{"formula": "gas-phase electron-impact dissociative ionization e + SiH2(NSi2H6) → SiH(NSi2H6)⁺ + H + 2e", "xc": "PBE0-D3(BJ)//ωB97X-D3(BJ)", "remark": "not checked against measurements", "thermochemical threshold energy at 0 K [eV]": 10.38}